First-principles data

| crystal | space group | case | theory | remark | result |
|---|---|---|---|---|---|
| added sulfur atom in amorphous TiSi | - | in one cell, at the most stable site, with nearby atoms Ti 2.28, Ti 2.30, Ti 2.38, Ti 2.50, Ti 2.54, Ti 2.69, Ti 2.72 Å away, without zero-point energy | r²SCAN | not checked against measurements; a site's energy may be too low, if the glass itself settled; a most stable site has a host atom moved to another place, and a lower one may have been missed; a learned potential made the glass | incorporation energy per atom at the most stable site (triplet S2 gas reference) -2.30 eV |
| zinc-blende SiGe | F-43m | Se on Si's site, an ordered alloy, charge +1, spin 1/2, about Td symmetry, nucleus: Ge with 3 Si at 2.38 to 2.39 Å and 1 Se at 2.60 Å, with the most spin, mean of 4 alike | PBEsol on HSE06 geometries | - | net spin within the atom's Voronoi cell 0.106 electrons |
| Mn_1 on Ir(110) | - | - | r²SCAN+rVV10 | this method missed its lab check on barriers; the slab's magnetism may be an artefact | adatom migration barrier for hopping in the second most favorable direction 1.247 eV; exchange diffusion barrier with a surface atom 1.106 eV |
| hydroxylated monoclinic ZrO2(-111), with 4.5 bridging OH per nm² | - | reaction O-Zr(NMe2)3* → O-ZrH(NMe2)2* + MeN=CH2 (β-hydride elimination; following O-H* + Zr(NMe2)4 → O-Zr(NMe2)3* + HNMe2; the grafted Zr is bonded to two O of the surface), 1.33 nm² cell | transition-state theory on HSE06-D3(BJ)//r²SCAN+rVV10 | not checked against measurements; the products lie above the transition state | log₁₀(k/s⁻¹) for barrier crossing at 100 °C -12.2; log₁₀(k/s⁻¹) for barrier crossing at 200 °C -7.0; log₁₀(k/s⁻¹) for barrier crossing at 300 °C -3.6; log₁₀(k/s⁻¹) for barrier crossing at 400 °C -1.2 |
| amorphous In-Ga-Zn-O (In:Ga:Zn = 1:4:1) | - | O atom (bonded to 2 Ga and 1 Zn; 3.79 Å from the defect) at an O vacancy (charge 0; the missing O was bonded to 3 Ga; nearest metals Ga at 1.2 Å, Ga at 1.7 Å, Ga at 3.0 Å, Zn at 3.1 Å and Ga at 3.5 Å) | LAK on r²SCAN geometries | such values missed their lab check; a learned potential made the glass | nuclear quadrupole coupling constant C_Q of ¹⁷O 4.82 MHz |
| bare CoSi2(111), ending in a Si-Co-Si trilayer | - | ordered monolayer of the carboxylic acid C7H6O2 (R-COOH → RCOO* + ½ H2, R = phenyl), 3.28 molecules per nm², 2 per cell | BEEF-vdW on rev-vdW-DF2 geometries | not checked against measurements | energy of reaction per attached molecule starting from the unfunctionalised substrate and the gas (negative if downhill) -1.14 eV; φ (uncoated substrate) 5.37 eV |
| heteroepitaxial Si0.5Ge0.5 on Si(001) constrained to the substrate's in-plane lattice constant | - | Si atom (bonded to 4 Si at 2.34 to 2.35 Å; 2.6 Å from the defect's centre; 7.5 Å into the Si from the interface) at interstitial H (charge -1; 7.3 Å into the Si from the interface) in a stack | HSE | one small model of the interface | IAO partial charge on Si in the ground state -0.01 e |
| amorphous oxide of In and Ga in the atomic ratio 2:1 | - | Ga atom (neighbours O at 1.83, 1.83 and 1.84 Å; H at 1.57 Å; nearest metal In at 3.21 Å; 1.58 Å from the defect) at interstitial H (charge -1; as H on metal; nearest metals Ga at 1.6 Å, In at 2.1 Å, In at 2.6 Å, In at 3.2 Å and In at 3.5 Å) | LAK ΔSCF on r²SCAN geometries | not checked against measurements; a learned potential made the glass; usually not the lowest form at this charge; without the cell's charged background, about 0.2 eV higher per unit of positive charge | Ga 2p core-level binding energy shift relative to the Ga average in the defect-free film -0.45 eV |
| the gas-phase oxidative addition Rh(CH2CHCH2)(CO)2 + CH3OH → RhH(CH2CHCH2)(CH3O)(CO)2 | - | - | ωB97X-D3(BJ) | - | Δ‡S at 298 K and 1 bar (singlet PES, referenced to separated reactants) -170.9 J/(mol K); zero-point energy of the singlet transition state relative to the separated reactants -5.9 kJ/mol |
| tantalum phosphide | I41md, no. 109 | free-standing (001) slab, 1.14 nm thick,, 8 atomic layers, unlike faces with the top one Ta-terminated, with 9 O atoms/nm² adsorbed in an ordered layer on the top face, 300 K, current along the less conductive in-plane <100> axis | PBEsol on rescaled r²SCAN geometries | not checked against measurements; for the clean film: functionals differ widely on its moments | fraction of the adsorbate-free film's ballistic conductance along the same lattice direction 0.442 |
| pristine copper (111) substrate | - | O atom (bonded to C and Sn, and to Cu of the surface; one of 2 alike) of intact adsorbed Sn(OMe)4, coverage 1.14 per nm² | RPBE ΔSCF on r²SCAN+rVV10 geometries | its lab check passed, but had no case like this; partly dissociated, with a bond stretched by over 18% | E_B(O 1s) (E_F = 0, calibrated to one experimental line) 530.47 eV |
| hydroxylated hexagonal La2O3(0001) (10.0 OH/nm²) | - | surface O atom (bonded to H and La, and to Al of the adsorbate; donating an H bond to O; 0.4 Å above the adsorbate-free surface's top heavy atom) beside the adsorbed product of the step O-H* + O-AlEt2* → (O)2AlEt* + C2H6 (earlier: AlEt3 monomer binds at O-H and loses Et as C2H6), coverage 0.83 per nm² | PBEsol ΔSCF on r²SCAN+rVV10 geometries | its lab check passed, but had no case like this; one of several forms of this termination; the surface is metastable, as it has a lower form; the product may have lower forms; a little less sure, as it converged slowly | O 1s binding energy (referenced to the vacuum level of the adsorbate-free surface, calibrated to one measured line) 534.68 eV |
| antimony telluride | R-3m, no. 166 | tetradymite structure, in shear on (0001) along [2-1-10], other stresses relaxed | optB88-vdW | not checked against measurements | engineering shear strain at peak shear stress 5.2 % |
| zirconium diboride | P6/mmm, no. 191 | vacancy-mediated iridium diffusion, on Zr's site, paired with a vacancy of Zr | PBEsol on r²SCAN geometries | not checked against measurements; activation energies built on it missed their lab check | barrier to migration parallel to the (001) plane 5.02 eV; upper-bound activation energy for migration in three dimensions 7.40 eV; peak energy of the highest impurity–vacancy exchange step, measured from the most strongly bound impurity–vacancy pair 3.05 eV |
| tantalum nitride | P-62m, no. 189 | ε-phase structure, in tension along [10-10], other stresses relaxed | r²SCAN | - | tensile modulus at low strain 461 GPa |
| amorphous In-Ga-Zn-O (In:Ga:Zn = 1:1:2) | - | O atom (bonded to 2 Ga and 1 Zn; 2.85 Å from the defect) (the lower in coupling of 2 such) at interstitial H (charge -1; as a hydroxyl; nearest metals Zn at 2.5 Å, Ga at 2.5 Å, Zn at 2.6 Å, Ga at 2.7 Å and Zn at 2.8 Å) | r²SCAN | such values missed their lab check; a learned potential made the glass; metals trap two of the electrons, and in HSE06 such forms are almost never as stable as charge +1; includes a lasting rearrangement of the glass | nuclear quadrupole coupling constant C_Q of ¹⁷O 5.39 MHz; EFG asymmetry parameter η 0.58 |
| the reaction SiH3Cl* → SiH3* + Cl* on Ni/Si-terminated NiSi(111) precovered with 1.9 dmap per nm² | - | 1.54 nm² cell, dmap: 1-dimethylamino-2-propoxide | RPBE//rev-vdW-DF2 | the layer has a lower arrangement that the search missed; the barrier may be too low, as DFT didn't follow the whole path | reverse activation barrier from the separately adsorbed products 1.19 eV; apparent activation barrier, referenced to the gas-phase reactant 0.63 eV |
| α-cristobalite SiO2(101) with a single-silanol density of 4.9 nm⁻² | - | band of the bend of OH bonded to Hf (mixed with the motion of the slab's own bonds; torsion of OH bonded to Si; one mode per cell) at the reacting site before the step Hf-O-H* + ZnEt2 → Hf-O-ZnEt* + C2H6 (earlier: HfCl4 binds at O-H and loses Cl as HCl, then H2O replaces the grafted group's Cl with OH, releasing HCl (three times)), 1.6 nm² cell | GGA-PBEsol | not checked against measurements; less sure, as it couples to atoms that were held | IR intensity per cell with the field normal to the surface 0.7 km/mol |
| AlAs(110) (clean surface) | - | band of the C-C stretch of CH3 bonded to C (the lower in wavenumber of 2 such; one mode per cell) at the reacting site after the step AsH2C(CH3)3(g) → AsHC(CH3)3* + H* (at two bonded surface atoms (bare Al and bare As)), 1.4 nm² cell | GGA-PBEsol | not checked against measurements; the product may have lower forms | IR intensity per cell with the field normal to the surface 1.1 km/mol |
| tungsten | Pm-3n, no. 223 | carbon interstitial defect, most stable site, C next to 5 W, C taken from CH4 with release of H2 | r²SCAN | this method missed its lab check on heats of solution | energy of solution ΔE_sol (ZPE not included) 3.27 eV; E_sol (with ZPE) 2.71 eV |
| HfSiO4 | I41/amd | F on O's site next to P on Si's site, charge +1, spin 1/2, about Cs symmetry, nucleus: P with 3 O at 1.54 Å, part of the defect and with the most spin | DD-PBE0 on HSE06 geometries | this charge is never the stable one | net spin within the atom's Voronoi cell 0.503 electrons |
| Al(CH3)* on Al/Cu-terminated θ-CuAl2(101) | - | 1.41 nm² cell | optB88-vdW//rev-vdW-DF2 | not checked against measurements | average formation energy per adsorbed species at 0.7 per square nanometre, referred to solid aluminum and the gases CH4 and H2 0.17 eV; average formation energy per adsorbed species at 4.3 per square nanometre, referred to solid aluminum and the gases CH4 and H2 0.07 eV; average formation energy per adsorbed species at 5.7 per square nanometre, referred to solid aluminum and the gases CH4 and H2 0.03 eV; average formation energy per adsorbed species at 7.1 per square nanometre, referred to solid aluminum and the gases CH4 and H2 0.04 eV; average formation energy per adsorbed species at 8.5 per square nanometre, referred to solid aluminum and the gases CH4 and H2 0.12 eV; average formation energy per adsorbed species at 9.9 per square nanometre, referred to solid aluminum and the gases CH4 and H2 0.25 eV |
| amorphous AlOF | - | ligand transfer F* + GeCl4 → Cl* + GeFCl3, which hands Cl to a top Al atom (originally bonded to 4 F and 2 O), 1.39 nm² cell | RPBE//r²SCAN+rVV10 | not checked against measurements; one site of one small amorphous model; the starting site has a lower form | ΔE_ads before reaction (negative if bound) 0.39 eV; ΔE_r from isolated reactants to desorbed products 0.53 eV; energy of reaction from the isolated reactants to the adsorbed products, without desorption 0.52 eV; desorption energy of the gaseous reaction product 0.00 eV |
| monolayer of In2SeTe2 adopting the α-In2Se3 structure, layer sequence Te–In–Se–In–Te from top to bottom | - | in a form with sixfold metals and the middle anion centred (AbCaB), on the polar form's lattice | HSE06 on r²SCAN+rVV10 geometries | not checked against measurements | energy relative to the polar form 466.27 meV per 5-atom cell |